DFT results

Within PBE+D3(BJ), the V_Hf^{0} defect in HfSe2Te2Zr (#10) (24-atom supercell) is found to have an average nearest-neighbor outward relaxation at the defect site of 0.042 Å and a maximum atomic displacement in the host lattice of 0.351 Å.
The In_Sn defect in Se6Sn2Ti (#164) (1 in every 8 substituted) was studied in DFT (LDA) (remark: doubtful), where its net μ_spin per cell equals 0.000 μB and its largest local spin magnetic moment μ_spin equals 0.000 μB.
Within SevenNet-l3i5 (machine-learned potential), LaO8Ta2Y (#3) is found to have a shear modulus (VRH average) of 57.84 GPa, a modulus of elasticity (Hill average) of 150.0 GPa, a polycrystalline Poisson's ratio ν (Hill average) of 0.296, a speed of sound (longitudinal, polycrystalline) of 5.194 km s⁻¹, a speed of sound (shear waves, polycrystal) of 2.793 km s⁻¹ and a Debye temperature from elastic constants of 390.9 K.
Within hybrid DFT (HSE06), a sheet of Hf2ZrMoSe4Te4 (remark: doubtful: this k-mesh is coarse for a metal) is found to have a workfunction of 4.78 eV.
NiCu5 (C2/m) was studied in RPBE, where its electronic density of states near the Fermi level (within about 0.2 eV) equals 0.435 states/eV per atom.
AsO5Ta (#129) was studied in DFT (PBE), where its elastic modulus C33 equals 152.5 GPa and its elastic modulus C44 equals 50.58 GPa.
Within DFT (PBE), the (111) surface of L12 Pt3Mn (Pm-3m) (9.1 Å film) is found to have a magnetic moment of 1.12 μB per atom.
Within DFT (r2SCAN), C2NbV (#187) is found to have an electronic density of states near the Fermi level (within about 0.2 eV) of 0.492 states/eV per atom, an average band velocity magnitude at E_F of 3.456 10⁵ m/s, a spin polarization P close to the Fermi level of 10.66 % and a largest local spin magnetic moment μ_spin of 0.685 μB.